Task: estimate the HSE06 result for B₂Ga₃P₅ (Imm2).
Answer: highest Γ-point phonon frequency of the simulation cell 712.8 cm^-1

Task: estimate the SevenNet-l3i5 (machine-learned potential) result for AlPdZr (Imma).
Answer: highest Γ-point phonon frequency of the simulation cell 441.7 cm^-1

Q: What does r2SCAN give for 3R-copper scandium oxide?
A: The highest Γ-point phonon frequency of the simulation cell is 700.6 cm^-1.

Q: What does HSE06 give for Li4Ba2Ca2Sb3As (Cm)?
A: The highest Γ-point phonon frequency of the simulation cell is 395.0 cm^-1 and the excess enthalpy over a mechanical mixture of P-3m1 Li₂BaCaAs₂ and P-3m1 Li₂BaCaSb₂ is 10.74 meV/atom.

Q: What does HSE06 give for Rh2SnPb3 (Pn-3m)?
A: The highest Γ-point phonon frequency of the simulation cell is 149.3 cm^-1.

Q: What does r2SCAN give for Br₃Fr₂K (P-3m1)?
A: The highest Γ-point phonon frequency of the simulation cell is 121.9 cm^-1.

Q: What does PET-OMat-S (machine-learned potential) give for CoCrCu₂O₄ (C2/m) ((001) biaxial strain, ε∥ = +2.4%, ε⊥ = 0)?
A: The highest Γ-point phonon frequency of the simulation cell is 692.2 cm^-1, the strain-induced change in total energy is 10.24 meV/atom and the avg. in-plane stress (+ = tension) is 5.800 GPa.

Q: What does PET-OMat-S+D3(BJ) (machine-learned potential) give for ClScSe (Pmmn)?
A: The highest Γ-point phonon frequency of the simulation cell is 319.6 cm^-1.

Q: What does PET-OMat-S (machine-learned potential) give for AlGeTa₄ (I422)?
A: The highest Γ-point phonon frequency of the simulation cell is 399.3 cm^-1.

Task: estimate the PET-MAD-S 1.6 (machine-learned potential) result for Na2In3Br2Cl3 (Cm).
Answer: highest Γ-point phonon frequency of the simulation cell 199.0 cm^-1 and excess enthalpy over a mechanical mixture of C2/m Na₂In₃Br₅ and C2/m Na₂In₃Cl₅ 3.261 meV/atom

Q: What does PET-OMAD-S (machine-learned potential) give for I₂K (C2/m)?
A: The highest Γ-point phonon frequency of the simulation cell is 153.7 cm^-1.

Task: estimate the optPBE-vdW result for GeNiSn (F-43m).
Answer: highest Γ-point phonon frequency of the simulation cell 189.1 cm^-1 and excess enthalpy over a mechanical mixture of Fm-3m NiSn₂ and Fm-3m NiGe₂ 29.41 meV/atom

Task: estimate the PBEsol result for Cs₂KRbTe₂ (P-4m2).
Answer: highest Γ-point phonon frequency of the simulation cell 92.35 cm^-1 and excess enthalpy over a mechanical mixture of F-43m CsRbTe and F-43m CsKTe 0.441 meV/atom

Q: What does r2SCAN give for CO₂ (carbon dioxide) (C2)?
A: The highest Γ-point phonon frequency of the simulation cell is 1316 cm^-1.

Task: estimate the PET-MAD-S 1.6 (machine-learned potential) result for ZrGe₂ (zirconium digermanide) (P2₁/m).
Answer: highest Γ-point phonon frequency of the simulation cell 248.3 cm^-1

Q: What does r2SCAN give for HfZrO4 (P-4m2) (1 + 1 superlattice)?
A: The highest Γ-point phonon frequency of the simulation cell is 659.8 cm^-1.